First-principles data

amorphous InGaZnO₄ generated with a cooling rate of 3 K/ps, O atom (bonded to 1 Ga and 2 Zn; 2.41 Å from the defect) at an O vacancy holding one H (charge -1; as H on metal; the missing O was bonded to 2 In and 1 Ga; nearest metals Ga at 1.5 Å, In at 1.8 Å, In at 2.3 Å, Zn at 3.1 Å and Zn at 3.2 Å)
functional: r²SCAN
remark: not checked against measurements; a learned potential made the glass; it may ionize in a larger cell; metals trap two of the electrons, and in HSE06 such forms are almost never as stable as charge +1; without the cell's charged background, about 0.2 eV higher per unit of positive charge; with the core hole its sign may differ
ΔE_B(O 1s, initial state) with respect to the pristine-film O average: -0.78 eV
ΔE_B(O 1s, initial state) with respect to the same site in the defect-free cell: -0.30 eV